DFT results

Calculations on Al3As4Ga in P2/m, monoclinic with r²SCAN yield a formation energy from the elements of -0.22 eV atom⁻¹.

Calculations on AgKNbO4Rb in I-4, tetragonal with r2SCAN+D3(BJ)-ATM yield a formation energy from the elements of -1.99 eV atom⁻¹.

With MACE-MPA-0 (machine-learned potential), we obtain for AgCo2La in P4/mmm, tetragonal a formation energy from the elements of 0.25 eV atom⁻¹.

Calculations on Br6K3Lu in C2/m, monoclinic with r²SCAN yield a formation energy from the elements of -2.15 eV atom⁻¹.

With mBEEF, we obtain for MoRuTi2 in Fm-3m, cubic a formation energy from the elements of -0.43 eV atom⁻¹.

Calculations on Au2GeZn in Fm-3m, cubic with MACE-MPA-0 (machine-learned potential) yield a formation energy from the elements of 0.01 eV atom⁻¹.

With PET-MAD-S 1.6 (machine-learned potential), we obtain for GeSc2Se in R-3m, rhombohedral a formation energy from the elements of -1.42 eV atom⁻¹.

Calculations on EuSeSnTe in R-3m, rhombohedral with r²SCAN yield a formation energy from the elements of -1.22 eV atom⁻¹.